The V_{P}^× defect (site 1 of 2) in ordered In0.5Ga0.5P0.5As0.5 (P2) (supercell of 24 atoms) was studied in r²SCAN, where its mean radial displacement of the defect's first coordination shell (positive outward) equals -0.116 Å and its largest atomic shift in the host crystal equals 0.565 Å.
Within r²SCAN, the V_{P}^× defect (site 2 of 2) in Ga7P2AsSb4 (R3m) (supercell of 42 atoms) is found to have a mean radial displacement of the defect's first coordination shell (positive outward) of -0.566 Å and a largest atomic shift in the host crystal of 2.277 Å.